The (001) surface of Sr3ZrO5 (P4/mbm) was studied in r2SCAN+rVV10, where its surface energy γ equals 0.90 J m⁻².
Within DFT-r2SCAN, YCo4B (0001) (#191) is found to have a surface energy γ of 2.16 J m⁻².
Within r2SCAN+rVV10, Pb4La2SnTe9 (0 0 1) (#12) is found to have a surface energy γ of 0.25 J m⁻².
Within DFT-r2SCAN, LuPt5Si (1 1 3) (#123) is found to have a surface energy γ of 1.93 J m⁻².
gallium monotelluride (11-20) (#160) was studied in DFT-r2SCAN, where its surface energy γ equals 0.56 J m⁻².
Ca2HfO4 (1 1 0) (#91) was studied in DFT-r2SCAN, where its surface energy γ equals 1.07 J m⁻².
Within DFT-r2SCAN, La2AcNi6B6C3 (2 0 1) (#69) (no spin) is found to have a surface energy γ of 1.42 J m⁻².
TaMo4Ga (0 0 1) (#65) was studied in DFT-r2SCAN, where its surface energy γ equals 2.44 J m⁻².
Sr11P6O2 (1 1 -1) (#5) was studied in DFT-r2SCAN (remark: may be polar), where its surface energy γ equals 0.64 J m⁻².
lanthanum strontium aluminate (0 1 0) (#63) was studied in DFT-r2SCAN, where its surface energy γ equals 0.86 J m⁻².
LiMg4GaF12 (1 0 1) (#109) was studied in DFT-r2SCAN, where its surface energy γ equals 0.84 J m⁻².
MgSc2O4 (2 1 0) (#227) was studied in DFT-PBEsol, where its surface energy γ equals 1.54 J m⁻².
Ti3AuGa2C2 (0001) (#194) was studied in DFT-r2SCAN, where its surface energy γ equals 1.15 J m⁻².
Within DFT-r2SCAN, Sc2Fe2RuAl (0 2 1) (#63) is found to have a surface energy γ of 1.93 J m⁻².
The (110) surface of Ni3Zn (Pm-3m) was studied in DFT-r2SCAN, where its surface energy γ equals 2.15 J m⁻².
Within DFT-r2SCAN, Sc4Mo12N21 (0001) (#189) is found to have a surface energy γ of 2.02 J m⁻².